Computed values

CaPtZn [Cmcm]; the RPA on two polymorphs (on r²SCAN's orbitals); ΔE_RPA (this structure minus the other): 54 meV/atom
Sc2Ti2O7 [Fd-3m]; the RPA on two polymorphs (on r²SCAN's orbitals); ΔE_RPA (this structure minus the other): 46 meV/atom
RhTe [P63/mmc]; the RPA on two polymorphs (on r²SCAN's orbitals); ΔE_RPA (this structure minus the other): 53 meV/atom
Pd2ZrGa [Fm-3m]; the RPA on two polymorphs (on r²SCAN's orbitals); ΔE_RPA (this structure minus the other): 14 meV/atom